Simulation summary

Compound	Symmetry	Method	Result	measured
As7Ba2Br	P21/m, #11	r2SCAN, harmonic	minimum optical phonon frequency at q = 0 (r2SCAN, imaginary given as negative) 28 cm⁻¹; highest Γ-point phonon frequency without LO-TO splitting (r2SCAN) 271 cm⁻¹; lowest r2SCAN phonon frequency at zone-boundary points q = G/2 (negative if imaginary) 17 cm⁻¹; r2SCAN most negative phonon frequency (0 if no imaginary modes) 0 cm⁻¹; max. phonon freq. (r2SCAN) 272 cm⁻¹; r²SCAN mean phonon frequency 131 cm⁻¹	-
Ru3Zn2Si2	I4/mmm	r2SCAN, harmonic	minimum optical phonon frequency at q = 0 (r2SCAN, imaginary given as negative) -16 cm⁻¹; highest Γ-point phonon frequency without LO-TO splitting (r2SCAN) 402 cm⁻¹; lowest r2SCAN phonon frequency at zone-boundary points q = G/2 (negative if imaginary) -146 cm⁻¹; r2SCAN most negative phonon frequency (0 if no imaginary modes) -146 cm⁻¹; max. phonon freq. (r2SCAN) 402 cm⁻¹	-
Ta17Zn5	P2/m, #10	r2SCAN, harmonic	minimum optical phonon frequency at q = 0 (r2SCAN, imaginary given as negative) 19 cm⁻¹; highest Γ-point phonon frequency without LO-TO splitting (r2SCAN) 205 cm⁻¹; lowest r2SCAN phonon frequency at zone-boundary points q = G/2 (negative if imaginary) 10 cm⁻¹; r2SCAN most negative phonon frequency (0 if no imaginary modes) 0 cm⁻¹; max. phonon freq. (r2SCAN) 208 cm⁻¹; r²SCAN mean phonon frequency 126 cm⁻¹	-
B1 CdSe	-	r2SCAN, harmonic	minimum optical phonon frequency at q = 0 (r2SCAN, imaginary given as negative) 91 cm⁻¹; highest Γ-point phonon frequency without LO-TO splitting (r2SCAN) 91 cm⁻¹; lowest r2SCAN phonon frequency at zone-boundary points q = G/2 (negative if imaginary) -48 cm⁻¹; r2SCAN most negative phonon frequency (0 if no imaginary modes) -48 cm⁻¹; max. phonon freq. (r2SCAN) 166 cm⁻¹	CdSe (wurtzite, P63mc): zone-centre TO phonon 174 cm⁻¹ (E1, Raman)
Al2C5Cd2Ti9Tl2	R3m, #160	r2SCAN+rVV10, harmonic	minimum optical phonon frequency at q = 0 (r2SCAN, imaginary given as negative) 26 cm⁻¹; highest Γ-point phonon frequency without LO-TO splitting (r2SCAN) 656 cm⁻¹; lowest r2SCAN phonon frequency at zone-boundary points q = G/2 (negative if imaginary) 14 cm⁻¹; r2SCAN most negative phonon frequency (0 if no imaginary modes) 0 cm⁻¹; max. phonon freq. (r2SCAN) 693 cm⁻¹; r²SCAN mean phonon frequency 315 cm⁻¹	-
Sn5O6	P21/c	r2SCAN+rVV10, harmonic	minimum optical phonon frequency at q = 0 (r2SCAN, imaginary given as negative) 27 cm⁻¹; highest Γ-point phonon frequency without LO-TO splitting (r2SCAN) 712 cm⁻¹; lowest r2SCAN phonon frequency at zone-boundary points q = G/2 (negative if imaginary) -12 cm⁻¹; r2SCAN most negative phonon frequency (0 if no imaginary modes) -12 cm⁻¹; max. phonon freq. (r2SCAN) 714 cm⁻¹	-
In8S7Se15W7	R3, #146	r2SCAN+rVV10, harmonic	minimum optical phonon frequency at q = 0 (r2SCAN, imaginary given as negative) 8 cm⁻¹; highest Γ-point phonon frequency without LO-TO splitting (r2SCAN) 426 cm⁻¹; lowest r2SCAN phonon frequency at zone-boundary points q = G/2 (negative if imaginary) 5 cm⁻¹; r2SCAN most negative phonon frequency (0 if no imaginary modes) 0 cm⁻¹; max. phonon freq. (r2SCAN) 426 cm⁻¹; r²SCAN mean phonon frequency 190 cm⁻¹	-
Al2Li2O16TeW3	P2, #3	r2SCAN, harmonic	minimum optical phonon frequency at q = 0 (r2SCAN, imaginary given as negative) 78 cm⁻¹; highest Γ-point phonon frequency without LO-TO splitting (r2SCAN) 938 cm⁻¹; lowest r2SCAN phonon frequency at zone-boundary points q = G/2 (negative if imaginary) 40 cm⁻¹; r2SCAN most negative phonon frequency (0 if no imaginary modes) 0 cm⁻¹; max. phonon freq. (r2SCAN) 958 cm⁻¹; r²SCAN mean phonon frequency 431 cm⁻¹	-